{"compound": "a free-standing (110) film of 4 cation layers cut from tetragonal (P42/nmc) HfO2", "system": "indexed on a 3.6 × 3.6 × 5.2 Å cell, with 2 H2O taken up on each face per 26 Å² cell", "method": "LDA on r2SCAN+rVV10 geometries", "remark": "the same calculation in r2SCAN+rVV10 missed its lab check; the bare film was held to its symmetry", "adsorption energy per H2O relative to the bare film (negative if favorable) [eV]": -2.551}